Calculated properties

1. GaB4As3PSb (space group P1): mTASK theoretical bandgap 1.4 eV